Calculated properties

CdTe, thin (110)-oriented layer, approx. thickness 9 Å, Se instead of the outermost Te / PBEsol / mean nearest-neighbour (NN) spacing 2.656 Å / distance between the outermost atomic planes 6.833 Å / substituent–host nearest-neighbor distance in the film 2.609 Å
L10 MnGa (space group P4/mmm), (110) surface, 15.3 Å film / PBE / mean nearest-neighbour (NN) spacing 2.632 Å / slab thickness between the outermost nuclei 13.84 Å / smallest interatomic separation 2.606 Å
GaPO4 (space group I-4), (100) surface, 7.4 Å film / PBEsol / mean nearest-neighbour (NN) spacing 1.590 Å / slab thickness between the outermost nuclei 6.735 Å / smallest interatomic separation 1.461 Å
Y2HfSiO7(010) slab (space group Cm), 9.2 Å thick layer / PBEsol / mean nearest-neighbour (NN) spacing 1.849 Å / slab thickness between the outermost nuclei 8.157 Å / smallest interatomic separation 1.621 Å
LaCu2Si2 (space group I4/mmm), (100) surface, 4.1 Å film / PBEsol / mean nearest-neighbour (NN) spacing 2.467 Å / slab thickness between the outermost nuclei 2.115 Å / smallest interatomic separation 2.337 Å
NbIr3, thin (111)-oriented layer, approx. thickness 9 Å, Rh instead of the outermost Ir / PBE / mean nearest-neighbour (NN) spacing 2.638 Å / distance between the outermost atomic planes 6.671 Å / substituent–host nearest-neighbor distance in the film 2.611 Å
ZrTiSiGe (space group P21/m), (010) surface, 7.4 Å film / PBEsol / mean nearest-neighbour (NN) spacing 2.541 Å / slab thickness between the outermost nuclei 5.880 Å / smallest interatomic separation 2.381 Å
ScVC2 (space group R-3m), (10-10) surface, 5.3 Å film / PBE / mean nearest-neighbour (NN) spacing 1.899 Å / slab thickness between the outermost nuclei 4.517 Å / smallest interatomic separation 1.570 Å